Computed values

When substitutional Mn in face-centered cubic cobalt metal is calculated with RPBE, the local moment on the solute is 3.0 μB and the change in the total moment from the defect is 1.2 μB.
We ran PBEsol on substitutional Cr in fcc nickel and found that its local moment on the solute is -1.4 μB and its change in the total moment from the defect is -5.5 μB.